Simulation summary

## ErNi6Si4Y (P6/mmm)
PET-OMat-S (machine-learned potential) results
remark: not the ground state
heat of formation: -0.73 eV per atom

## AsIr4Sb3Te4 (P1)
MACE-MPA-0 (machine-learned potential) results
heat of formation: -0.41 eV per atom

## AlIn4PSb4 (Imm2)
r2SCAN+SOC results
remark: doubtful: it includes the strain energy of another functional's geometry
heat of formation: -0.26 eV per atom

## Pd2PtSn2 (Cmc21)
r2SCAN-L results
remark: doubtful: it includes the strain energy of another functional's geometry
heat of formation: -0.44 eV per atom

## Mo3ReS9TeW (Cm)
DFT (r2SCAN) results
remark: doubtful: it includes the strain energy of another functional's geometry
heat of formation: -0.77 eV per atom

## BaPd2SbSn (P4/nmm)
r2SCAN+SOC results
remark: doubtful: it includes the strain energy of another functional's geometry
heat of formation: -0.83 eV per atom

## CaCoSi (P4/nmm)
DFT-PBEsol results
heat of formation: -0.58 eV per atom

## AlCoHf (P-62m)
SCAN+rVV10 results
remark: doubtful: it includes the strain energy of another functional's geometry
heat of formation: -0.57 eV per atom

## CaYCu2Ga4 (Amm2)
r2SCAN+D3(BJ)-ATM results
heat of formation: -0.51 eV per atom

## Ga4In2P3Sb3 (P3m1)
MACE-MPA-0+D3(BJ) (machine-learned potential) results
heat of formation: -0.12 eV per atom

## LiZrCu2Au2 (Imm2)
hybrid DFT (HSE06) results
remark: doubtful: it includes the strain energy of another functional's geometry
heat of formation: -0.21 eV per atom

## FeS4W3 (P-1)
DFT-PBEsol results
heat of formation: -0.45 eV per atom

## Ga2IrLa5 (Pbam)
SOGGA results
remark: doubtful: it includes the strain energy of another functional's geometry
heat of formation: -0.46 eV per atom

## YScSi3Ge3 (C2/m)
PET-OMat-S (machine-learned potential) results
heat of formation: -0.35 eV per atom

## Hf6P3S5Se (Cm)
rev-vdW-DF2 results
heat of formation: -1.51 eV per atom

## AsSb2SeTe (C2/m)
rev-vdW-DF2 results
heat of formation: -0.10 eV per atom

## Cu3P2Y (P-3m1)
PET-OMat-S (machine-learned potential) results
heat of formation: -0.57 eV per atom

## SrMgRh4 (F-43m)
OFR2 results
heat of formation: -0.16 eV per atom

## RuZn2Si (P63/mmc)
DFT (LDA) results
remark: doubtful: it includes the strain energy of another functional's geometry
heat of formation: -0.23 eV per atom

## Cu4YZn2 (I4/mmm)
DFT-PBEsol results
heat of formation: -0.23 eV per atom

## BaIrO4PtS2 (C2)
SevenNet-0 (machine-learned potential) results
heat of formation: -0.91 eV per atom

## Hf2VTe6 (C2/m)
DFT (r2SCAN) results
remark: doubtful: it includes the strain energy of another functional's geometry
heat of formation: -0.79 eV per atom

## Al5GaIn2S4SeTe3 (Cm)
r2SCAN+D3(BJ) results
heat of formation: -0.66 eV per atom

## BiI6InRb2 (Fm-3m)
DFT (LDA) results
heat of formation: -1.12 eV per atom